First-principles data

RPA+ on HSE06's orbitals predicts that migration of the C interstitial in ordered ferroelectric Hf0.5Zr0.5O2 (4+ charge state) (remark: this method missed its lab check) has a migration barrier along [1 0 0] of 0.96 eV. DFT-r2SCAN gives V migration by the interstitial mechanism in YOF (R-3m) (rhombohedral, charge +2, unpaired electrons: 3) (remark: r2SCAN's barrier changed by +0.32 eV from the smaller supercell to the larger, so it may not be converged in the cell's size; In r2SCAN the search met a form with two or more host atoms on other elements' sites, 3.3 eV under the path's top) a 3D migration energy barrier Em of 3.92 eV. DFT-r2SCAN predicts that migration of the Li interstitial in bixbyite Y2O3 (1+ charge state) has a 3D migration energy barrier Em of 0.80 eV. RPA+ on r2SCAN's orbitals gives diffusion of the Ge(La)-V(La) complex in hexagonal La2O3 (2- charge state) (remark: The lowest form's or the saddle's largest moves, in the smaller cell and then in HSE06, add up to over 0.8 Å, so HSE06's value is less sure; this method missed its lab check) a migration barrier in the (0 0 1) plane of 2.21 eV. RPA+ on HSE06's orbitals predicts that migration of the Mn interstitial in zincblende ZnSe (2+ charge state, unpaired electrons: 5) (remark: this method missed its lab check) has an energy barrier for migration in three dimensions of 0.76 eV. DFT-r2SCAN gives migration of the Ta interstitial in diamond-cubic Si (neutral charge state, unpaired electrons: 1) (remark: If the spin changes on the way, to 3 unpaired electrons, the barrier in r2SCAN could be as low as 2.43 eV; If the spin changes on the way, to 3 unpaired electrons, the barrier in HSE06 could be as low as 2.36 eV) an energy barrier for migration in three dimensions of 2.57 eV. CCSD(T) embedded in RPA+ predicts that Ni migration by the interstitial mechanism in C (diamond-cubic, charge 0) has an energy barrier for migration in three dimensions of 0.25 eV. DFT-HSE06 predicts that migration of the Fe interstitial in θ-Al2O3 (3+ charge state, unpaired electrons: 5) (remark: this method missed its lab check) has a migration barrier along [0 1 0] of 0.54 eV. CCSD(T) embedded in RPA+ predicts that migration of the Li interstitial in 3C-SiC (1+ charge state) (remark: this method missed its lab check) has an energy barrier for migration in three dimensions of 2.05 eV. DFT-r2SCAN gives migration of the N interstitial in monoclinic HfO2 (3+ charge state) a migration barrier in the (1 0 0) plane of 1.73 eV and a 3D migration energy Em (upper bound) of 2.61 eV. DFT-HSE06 gives migration of the B interstitial in β-Ga2O3 (3+ charge state) (remark: this method missed its lab check) a migration barrier along [0 1 0] of 1.19 eV. RPA+ on HSE06's orbitals gives F migration by the vacancy mechanism in HfSiO4 (zircon-type, on O's site, paired with a vacancy of O, charge +1) (remark: In earlier runs, with structures that HSE06 relaxed itself, its barrier was 4.30 eV, so r2SCAN's may not suit this or the later methods; this method missed its lab check) an energy barrier for migration in three dimensions of 4.41 eV. RPA+ on HSE06's orbitals predicts that Co migration by the interstitial mechanism in MgO (rock-salt, charge 0, unpaired electrons: 1) (remark: this method missed its lab check) has an energy barrier for migration in three dimensions of 0.10 eV. DFT-r2SCAN gives P migration by the interstitial mechanism in Cu2O (Pn-3m) (cuprite, charge -1) (remark: 1 of the search's elastic bands or relaxations gave no result, which could hide a lower path; In r2SCAN the search met a form with two or more host atoms on other elements' sites, 1.6 eV under the path's top; The lowest form's or the saddle's largest moves, in the smaller cell and then in HSE06, add up to over 0.8 Å, so HSE06's value is less sure) a 3D migration energy barrier Em of 1.70 eV. RPA+ on r2SCAN's orbitals predicts that Ge migration by the vacancy mechanism in BAs (zinc-blende, on B's site, paired with a vacancy of B, charge -2) (remark: r2SCAN's gap at that k-point is only 0.44 eV in one structure, and the RPA is unsure at small gaps; r2SCAN's own value at that k-point differs by 0.45 eV from that with the cell's usual sampling, so the defect's levels disperse or its state differs; this method missed its lab check) has an energy barrier for migration in three dimensions of 3.76 eV. DFT-HSE06 gives migration of the Pt interstitial in zincblende InP (1+ charge state, unpaired electrons: 1) a 3D migration energy barrier Em of 1.01 eV. DFT-r2SCAN predicts that migration of the Ge interstitial in monoclinic ZrO2 (neutral charge state) has a migration barrier in the (1 0 0) plane of 2.63 eV and a 3D migration energy Em (upper bound) of 2.80 eV. HSE06 on a learned potential's paths gives K migration by the vacancy mechanism in KCaP3O9 (P-6c2) (charge: 1, path: the easiest) a migration barrier of 0.97 eV. RPA+ on r2SCAN's orbitals gives migration of the N interstitial in anatase TiO2 (3+ charge state) (remark: this method missed its lab check) an energy barrier for migration in three dimensions of 1.67 eV. r2SCAN on a learned potential's paths gives Ta migration by the vacancy mechanism in Ta3Ge (P42/n) (path: the easiest) a migration barrier of 2.26 eV. HSE06 on a learned potential's paths gives Mg migration by the vacancy mechanism in Mg3BN3 (P63/mmc) (charge: 2, path: the easiest) a migration barrier of 1.04 eV. RPA+ on HSE06's orbitals gives migration of the Al interstitial in zircon-type ZrSiO4 (3+ charge state) (remark: this method missed its lab check) a migration barrier along [0 0 1] of 0.52 eV. RPA+ on HSE06's orbitals gives migration of the N interstitial in α-quartz GeO2 (3+ charge state) (remark: this method missed its lab check) a migration barrier along [0 0 1] of 1.32 eV. DFT-r2SCAN predicts that migration of the F interstitial in rocksalt TiN has a 3D migration energy barrier Em of 1.16 eV. DFT-r2SCAN predicts that migration of the Mn interstitial in diamond-cubic Ge (2+ charge state, unpaired electrons: 5) has a 3D migration energy barrier Em of 0.50 eV. HSE06 on a learned potential's paths predicts that migration of the Si vacancy in β-MoSi2 (path: the easiest) has a migration barrier of 0.44 eV. HSE06 on a learned potential's paths gives migration of the Cu vacancy in Ca1 Cu1 S1 Te2 Y1 (Cmcm) (ion charge: 1, path: the easiest) a migration barrier of 0.62 eV. DFT-HSE06 predicts that Zn migration by the vacancy mechanism in GaAs (zinc-blende, on Ga's site, paired with a vacancy of Ga, charge -4) (remark: The guest and the vacancy have formal charges of one sign, so they may repel, and be kept together only by the definition; this method missed its lab check) has an energy barrier for migration in three dimensions of 2.05 eV. DFT-r2SCAN gives migration of the Co interstitial in zincblende CdTe (2+ charge state, unpaired electrons: 3) a 3D migration energy barrier Em of 0.74 eV. r2SCAN+U on a learned potential's paths gives migration of the Ba vacancy in double perovskite Ba2NiMoO6 (Fm-3m) (ion charge: 2, path: the easiest) a migration barrier of 4.29 eV. DFT-r2SCAN gives migration of the P interstitial in wurtzite BeO (5+ charge state) (remark: In r2SCAN another form that isn't compact lies up to 0.1 eV below the one that the barrier counts from) a migration barrier in the (0 0 1) plane of 3.33 eV and a 3D migration energy Em (upper bound) of 3.78 eV. DFT-HSE06 gives migration of the F interstitial in orthorhombic Si2N2O (1- charge state) (remark: this method missed its lab check) a migration barrier along [0 0 1] of 0.95 eV.